{"compound": "amorphous oxide with a metal composition of In:Ga:Zn = 1:1:2", "system": "Zn atom (with a share of the trapped electrons; neighbours O at 1.96, 2.03 and 2.06 Å; nearest metal Zn at 2.50 Å; 1.63 Å from the defect) at an O vacancy (charge 0; the missing O was bonded to 1 In and 2 Zn; nearest metals Zn at 1.6 Å, Zn at 1.6 Å, In at 2.1 Å, Zn at 2.8 Å and In at 3.0 Å)", "method": "HSE06 ΔSCF on r²SCAN geometries", "remark": "not checked against measurements; a learned potential made the glass", "ΔBE(Zn 2p) relative to the Zn mean in the defect-free film [eV]": -0.25}
{"compound": "alpha-Al2O3", "space_group": "R-3c", "system": "vacancy of O next to a vacancy of O, net spin 1 μB at charge +1 and 0 μB at charge 0", "method": "DD-r²SCAN", "(0/+) defect level above the top of the valence band [eV]": 5.58, "(0/+) defect level below the bottom of the conduction band [eV]": 4.57}
{"compound": "monoclinic HfO2", "space_group": "P21/c", "system": "S on O's site next to Si on Hf's site, charge +1, spin 1/2, on the O site with 4 Hf at a mean 2.20 Å, about C1 symmetry, nucleus: Hf with 6 O at 1.99 to 2.22 Å and 1 S at 2.57 Å, 2.57 Å from the atom with the most spin", "method": "HSE06", "remark": "this charge is never the stable one", "net spin within the atom's Voronoi cell [electrons]": 0.018, "spin-up minus spin-down p occupation in the atom's PAW sphere [electrons]": 0.002, "d-orbital spin population in the atom's PAW sphere [electrons]": 0.007}
{"compound": "β-ZrF4(-111)", "system": "reaction Zr* + 4 F* + 3 Ga(NMe2)3(g) → Zr vacancy + ZrF(NMe2)3(g) + 3 GaF(NMe2)2(g) at a top Zr atom (originally bonded to 6 F), 1.80 nm² cell", "method": "HSE06-D3(BJ)//r²SCAN+rVV10", "remark": "r2SCAN+rVV10 missed its lab check on which materials etch", "overall ΔE per removed atom [eV]": 3.72}
{"compound": "amorphous GaZnO_x (Ga/Zn = 5/1)", "system": "Ga atom (bonded to 5 O at 1.89 to 2.01 Å), defect-free, quenched sample 8", "method": "r2SCAN", "remark": "such values missed their lab check; a learned potential made the glass; the sign means little, as η is near 1", "nuclear quadrupole coupling constant C_Q of ⁷¹Ga [MHz]": 12.2, "EFG asymmetry parameter η": 0.91}
{"compound": "ZnInGaO4", "space_group": "R3m", "system": "Sb on Ga's site, ordered model, charge +2, no free-carrier scattering, 1e20 defects/cm³", "method": "r²SCAN + T-matrix and Boltzmann transport", "remark": "this method missed its lab check on dopants that give free carriers; the defect's scattering is probably a little low; the real, disordered material conducts heat much less well", "mean defect-induced phonon scattering rate at 1.5 THz [ns⁻¹]": 1.3}
{"compound": "amorphous SiO2 with 4.1 OH per nm²", "system": "band of the Si-O stretch of O bonded to Hf and Si (mixed with the Si-O stretch of OH bonded to Si; the higher in wavenumber of 2 such; one mode per cell) at the reacting site after the step O-H* + O-Hf(C5H5)(NMe2)2* → (O)2Hf(C5H5)(NMe2)* + HNMe2 (earlier: HfCp(NMe2)3 binds at O-H and loses NMe2 as HNMe2), 1.5 nm² cell", "method": "PBEsol", "remark": "such values missed their lab check in r2SCAN+rVV10; one small patch, and a learned potential made the glass; the product may have lower forms", "harmonic frequency [cm-1]": 998}
{"compound": "indium substituting for silicon with added hydrogen close to the interface between HfO₂ and Si(001)", "system": "3.0 Å into the Si from interface 1, the upper (001) face of Si against HfO2", "method": "r2SCAN", "remark": "one site in one model; its depth differs with its charge; not checked against measurements", "H binding energy at fixed charge state q = +1 (free-atom reference, positive = bound) [eV]": 2.08, "H binding energy at fixed charge state q = 0 (free-atom reference, positive = bound) [eV]": 3.09, "H binding energy with respect to the isolated atom, Fermi energy at the valence-band edge of Si (positive if binding is favourable) [eV]": 3.09, "energy gained on binding a free hydrogen atom when the Fermi level lies at silicon mid-gap [eV]": 2.93, "BE relative to gas-phase atomic H (EC − EF = 0 in Si, positive = favorable binding) [eV]": 2.55}
{"compound": "BP (space group F-43m) doped with Si to 1.3×10²¹ cm⁻³ (3.12% substitution of P)", "system": "periodic array of neutral dopants, at the undoped r2SCAN lattice, no spin-orbit coupling", "method": "HSE06 on r²SCAN geometries", "remark": "not checked against measurements", "energy shift of the top of the valence band on doping, with the cores of the host atoms lined up [eV]": 0.202, "fraction of spectral weight preserved at the valence band edge [%]": 95, "percentage contribution of silicon to the valence band maximum (VBM) [%]": 3.5, "dopant-induced CB edge shift (host-core reference) [eV]": 0.070, "Bloch character retained by the conduction band edge [%]": 99, "Si contribution to the conduction band minimum [%]": 1.0}
{"compound": "amorphous oxide with a metal composition of In:Ga:Zn = 1:4:1", "system": "Ga atom (bonded to 5 O; to 4 O without the defect; 3.18 Å from the defect) at an O vacancy (charge +2; the missing O was bonded to 3 Ga; nearest metals Ga at 2.4 Å, Ga at 2.8 Å, Ga at 2.9 Å, Ga at 3.2 Å and Ga at 3.3 Å)", "method": "r2SCAN", "remark": "such values missed their lab check; a learned potential made the glass; includes a lasting rearrangement of the glass", "nuclear quadrupole coupling constant C_Q of ⁷¹Ga [MHz]": 16.7, "EFG asymmetry parameter η": 0.36}
{"compound": "amorphous InGaO_x (In/Ga = 1/2)", "system": "O atom (bonded to 1 In and 2 Ga; 3.34 Å from the defect) at an O vacancy holding two H (charge +2; as one H on metal and a hydroxyl; the missing O was bonded to 1 In and 2 Ga; nearest metals Ga at 1.9 Å, In at 2.2 Å, Ga at 2.5 Å, Ga at 2.8 Å and Ga at 3.6 Å)", "method": "r2SCAN", "remark": "not checked against measurements; a learned potential made the glass; without the cell's charged background, about 0.2 eV higher per unit of positive charge; with the core hole its sign may differ", "initial-state contribution to the O 1s binding energy shift from the average over O atoms in the defect-free film [eV]": 0.04, "O 1s BE shift (initial state only, same atom, defective minus pristine) [eV]": 0.27}
{"compound": "clean GaN(10-10)", "system": "reaction B(C2H5)3(g) → B(C2H5)2* + C2H5* (dissociative adsorption; B(C2H5)2 goes to the N atom and C2H5 to the Ga atom) at two top atoms that face each other across a trough (bare Ga and bare N), 1.32 nm² cell", "method": "ωB97M-V//r²SCAN+rVV10", "remark": "r2SCAN+rVV10 missed its lab check on barriers", "activation barrier relative to the adsorbed state [eV]": 0.50, "TS energy vs. separated reactants [eV]": -1.18, "activation energy for the back reaction [eV]": 0.85, "ΔE‡_overall, largest rise from any state to a subsequent one [eV]": 0.50}
{"compound": "bare rutile TiO2(110)", "system": "ordered monolayer of the sulfonic acid C12H26O3S (R-SO3H → RSO3* + H*, R = dodecyl, H* on a surface anion), 5.23 molecules per nm², 2 per cell", "method": "BEEF-vdW on rev-vdW-DF2 geometries", "remark": "not checked against measurements; sensitive to the slab's thickness; not every molecule is bonded to the surface; protons moved, so the layer isn't quite the equation's product", "average reaction energy per adsorbate (uncoated surface and gas as reference, negative = favourable) [eV]": -1.72}
{"compound": "bare (0001)-oriented ruthenium surface", "system": "ordered monolayer of the phosphonic acid C18H39O3P (R-PO(OH)2 → RPO3H* + ½ H2, R = octadecyl), 3.97 molecules per nm², 1 per cell", "method": "rev-vdW-DF2", "remark": "not checked against measurements", "average reaction energy per adsorbate (uncoated surface and gas as reference, negative = favourable) [eV]": -3.51, "grafting energy per unit area from the vapour onto the ungrafted surface (negative = favourable) [eV/nm²]": -13.9, "work function of the unfunctionalized surface [eV]": 5.37}
{"compound": "product complex of the gas-phase abstraction Ti(N(CH3)2)2Cl2 + NH2 → Ti(CH3NCH2)(N(CH3)2)Cl2 + NH3", "system": "doublet", "method": "ωB97X-D3(BJ)", "relative entropy at 298 K and 1 bar (vs. separated reactants) [J/(mol K)]": -137.7, "additional inter-reactant Ti–N bond distance [Å]": 2.35, "Mayer bond order for the additional inter-reactant Ti-N bond": 0.31, "Hirshfeld group charge Q of the atoms originating from the first reactant [e]": -0.06, "Nα − Nβ on the first reactant fragment": 0.99}
{"compound": "diamond cubic Si", "space_group": "Fd-3m", "system": "C on Si's site next to interstitial Fe, net spin 3 μB at charge +1 and 2 μB at charge 0, in a metastable form at charge 0", "method": "HSE06", "remark": "the pair isn't bound at some charges; such energies were too low in their lab check", "vertical luminescence energy for conduction-band electron capture, initial defect charge +1 [eV]": 0.06, "vertical photoionisation energy for electron release from charge state 0 [eV]": 0.22, "vertical emission energy for radiative capture of a hole by the defect in charge state 0 [eV]": 0.92, "Franck-Condon photoionization energy for hole release from charge +1 [eV]": 1.08}
{"compound": "dissociation of adsorbed SiF into adsorbed F and Si on Ir(100)", "method": "rev-vdW-DF2", "dTS(F-Si), breaking bond [Å]": 2.64, "imaginary frequency of the transition state (magnitude, rigid slab) [cm-1]": 72, "net adsorbate charge at the transition state from Bader analysis [e]": 0.35, "ΔE_ZPE‡ for the forward reaction [eV]": -0.04}
{"compound": "ScF₃(100) (6-fold coordinated site)", "system": "reaction Sc* + 3 F* + 3 HI(g) → Sc vacancy + ScI3(g) + 3 HF(g) at a top Sc atom (originally bonded to 6 F), 1.62 nm² cell", "method": "ωB97M-V//r²SCAN+rVV10", "remark": "r2SCAN+rVV10 missed its lab check on which materials etch; includes a rearrangement of the surface; the vacancy's form may be peculiar to r2SCAN+rVV10", "overall ΔE per removed atom [eV]": 5.33}
{"compound": "one Se atom on free-standing graphene with a trivacancy", "method": "transition-state theory on RPBE-D3(0) on r²SCAN+rVV10 geometries", "remark": "not checked against measurements; bonds of the sheet break open; only between two bound sites, not for getting free; assumes that the spin changes freely; rough, by a factor of ten or more; no tunnelling", "log10 of the jump frequency in s⁻¹ from the landing site over the through-membrane barrier at 25 °C": -12.3, "log10 of the jump frequency in s⁻¹ from the landing site over the through-membrane barrier at 400 °C": 1.6}
{"compound": "cubic yttria", "space_group": "Ia3̄", "system": "O–H complex (Oᵢ–Hᵢ), charge +1, C1 symmetry, atom: the defect's H, with 1 O and 3 Y as neighbours", "method": "r2SCAN", "remark": "the structure may be metastable in r2SCAN", "Einstein frequency along the stiffest axis (all other atoms fixed) [cm-1]": 3219, "Einstein-oscillator wavenumber ν̃_E for one atom vibrating along its second-stiffest axis in an otherwise rigid lattice [cm-1]": 945, "ν̃_E (softest axis, all other atoms fixed) [cm-1]": 814}
{"compound": "alpha-beryllia", "system": "Cr interstitial defect", "method": "HSE06", "remark": "a lower state may be missing; this method missed its lab check on levels", "zero-phonon line (ZPL) for hole capture at q = +1 [eV]": 5.15, "relaxation energy for hole capture in charge state +1 [eV]": 1.45, "avg. phonon energy (h⁺ capture at q = +1) [meV]": 108, "lower bound to the Huang-Rhys S factor for hole capture at a centre in charge state +1": 13.4, "classical activation energy for non-radiative capture of a hole by the defect with charge +1 [eV]": 2.37, "peak emission energy Eem for hole capture at charge +1 (if radiative) [eV]": 3.70}
{"compound": "Mo(110) with no preadsorbed species", "system": "band of the antisymmetric C-H stretch of CH3 bonded to N (2 modes per cell) at the reacting site before the step NMe2* + H* → HNMe2 (earlier: HNMe2 dissociates at a bond to H), 1.1 nm² cell", "method": "PBEsol", "average bond length for the stretching mode [Å]": 1.109}
{"compound": "Zn6 cluster adsorbed on monolayer WS₂", "system": "unreacted with the surface", "method": "RPA@PBEsol//r²SCAN+rVV10", "remark": "a larger cell may hold a lower, longer shape; not checked against measurements; its convergence wasn't tested", "ΔE(upright or heaped − flat-lying) [eV]": 0.21}
{"compound": "magnesia", "system": "Ag substituting for Mg, charge 0, spin 1/2, about D4h symmetry, nucleus: Mg with 6 O at 2.08 to 2.10 Å, 4.22 Å from the atom with the most spin, mean of 2 alike", "method": "r²SCAN on HSE06 geometries", "²⁵Mg quadrupolar coupling constant CQ [MHz]": 0.70, "net spin within the atom's Voronoi cell [electrons]": 0.009}